When the titanium vanadium oxide Ti2VO5 (space group C2/c) is calculated with PET-OMat corrected by r2SCAN, the thermal expansion anisotropy (α_max − α_min along the cell axes) from 300 K to 1200 K in MD with a DFT-corrected potential is 3.5 ppm/K and the magnitude of the mean linear thermal expansion coefficient from 300 to 1200 K is 8.7 ppm/K.
When rutile SnO2 (temperature: 1200) is calculated with PET-MAD corrected by r2SCAN, the thermal expansion anisotropy (α_max − α_min along the cell axes) from 300 K to 1200 K in MD with a DFT-corrected potential is 0.4 ppm/K and the magnitude of the mean linear thermal expansion coefficient from 300 to 1200 K is 6.5 ppm/K.